Calculated properties

With HSE06@PBE, we obtain for the (100) face of orthorhombic ZnGeN2 (thickness t = 8.2 Å) an electron affinity of 4.20 eV.
With r²SCAN, we obtain for hexagonal Al6YLa [P-6m2, hexagonal] a density of states N(E) averaged over approximately EF ± 0.2 eV of 0.303 states/eV per atom.
Calculations on the (10-10) face of trigonal CdZn2Mg3Te6 [P31m, trigonal] (thickness t = 6.7 Å) with GGA-PBEsol yield an electron affinity of 3.39 eV.
Calculations on the (11-20) face of rhombohedral CuCoHf2Ge2 [R3m, rhombohedral] (thickness t = 8.2 Å) with r²SCAN (remark: doubtful: it includes the strain energy of another functional's geometry) yield a surface energy per unit area of 2.24 J/m^2.
With GGA-PBEsol, we obtain for the (100) surface of HfTiO4 [P-421m] (4.7 Å film) a valence band maximum below the vacuum level of 7.83 eV.
Calculations on orthorhombic WNbO4 [Cmmm, orthorhombic] with r²SCAN yield a heat of formation of -2.35 eV per atom.
With GGA-PBEsol, we obtain for a neutral O vacancy (next to 1 Al and 3 Ga) in Ga2Al2SiO8 [C2/m] (39-atom cell, from the pure elements) a formation energy of 5.80 eV.
Calculations on the (010) face of orthorhombic NiGe (thickness t = 8.6 Å) with DFT-LDA (remark: doubtful: it includes the strain energy of another functional's geometry) yield a surface energy per unit area of 1.98 J/m^2.